Simulation summary

r2SCAN meta-GGA run on Mo3Al (No. 223), substitutional In on the Al site, chemical-potential range limited by precipitation of the pure elements or by vacancies forming spontaneously, without other compounds as competing phases (remark: not checked against measurements) finished: defect formation energy of dissolved In, Mo-rich chemical potentials, bulk In reference = 0.65 eV, defect formation energy of dissolved In, Al-rich chemical potentials, bulk In reference = 1.67 eV
r2SCAN+rVV10 on rescaled r2SCAN geometries run on MoSi2 (No. 139), S trapped at a vacancy of Si, S coordinated by 5 Mo and 9 Si, vacancy formation energy included, S from H2S releasing H2, removed Si referenced to elemental Si (remark: not checked against measurements; vacancy energies converge slowly with the cell's size in this crystal) finished: solution energy without ZPE correction = 1.65 eV, solution energy including r2SCAN zero-point energy = 1.57 eV
RPBE on r2SCAN geometries run on W (No. 223), Ni in an interstitial position (remark: not checked against measurements) finished: Ni defect formation energy (reference: elemental bulk Ni) = 4.62 eV
r2SCAN+rVV10 on rescaled r2SCAN geometries run on TiSi (No. 62), Br trapped at a vacancy of Si, Br adjacent to 5 Ti and 2 Si, including the cost of creating the Si vacancy, relative to gas-phase Br2 and pure silicon (remark: not checked against measurements) finished: solution energy without ZPE correction = 2.78 eV, solution energy including r2SCAN zero-point energy = 2.81 eV
RPBE run on Fe (No. 229), Cl in an interstitial position, FM, ground-state site, Cl–Fe CN = 6, μ_Cl from HCl less the released H2 (remark: not checked against measurements; the small cell strains the interstitial, raising its energy) finished: solution energy without ZPE correction = 5.68 eV, solution energy E_sol including zero-point energy = 5.70 eV
r2SCAN meta-GGA run on RuTi (No. 221), Cl trapped at a vacancy of Ti, Cl coordinated by 8 Ru and 5 Ti, vacancy formation energy included, Cl from HCl releasing H2, removed Ti referenced to elemental Ti (remark: not checked against measurements) finished: solution energy without ZPE correction = 5.69 eV, solution energy E_sol including zero-point energy = 5.67 eV
optB86b-vdW on r2SCAN geometries run on NbAl3 (No. 139), substitutional Sn on the Nb site (remark: not checked against measurements) finished: dissolution energy of Sn with elemental bulk Sn and Nb as reference states = 4.46 eV
rev-vdW-DF2 on r2SCAN+rVV10 geometries run on amorphous GeSe2, one CO2 molecule, at one cell's lowest site, centred 3.47 Å from the nearest atom of the undisturbed glass, closest contact O to Se 3.31 Å (remark: not checked against measurements; a learned potential made the glass) finished: gas insertion energy E_ins (w.r.t. the free gas, negative for binding) = -0.44 eV